First-principles data

hcp Rh (P6₃/mmc), pressure: 8 GPa | DFT-r2SCAN | phonon resistivity ρ_ph perpendicular to c at T = 300 K 9.459 μΩ cm | 300 K lattice-scattering resistivity along c 6.273 μΩ cm | EPC constant λ 0.506 | 300 K electron mean free path 5.336 nm; vs experimental value: Rh (Fm-3m) at ambient pressure: resistivity = 4.55 μΩ cm (273 K, electrical conductivity), resistivity = 4.33 μΩ cm (polycrystal, 273 K, wrought metal), electron–phonon coupling constant = 0.27 (empirical, from tunnelling, Tc and specific heat)
Al₄Ti₂Hf (I4/mmm) | DFT-r2SCAN | phonon resistivity ρ_ph perpendicular to c at T = 300 K 39.04 μΩ cm | 300 K lattice-scattering resistivity along c 20.21 μΩ cm | EPC constant λ 0.397 | 300 K electron mean free path 4.759 nm